DFT results

formula & case & functional & remark & segregation energy from a substitutional site in bulk Rh (negative if bound) [eV] \\
\hline
W at the Σ3 (112)[1-10] symmetric tilt grain boundary in fcc Rh & substituting on the most open Rh site, one solute atom per 0.71 nm² & DFT (r2SCAN) & this method missed its lab check & 0.34 \\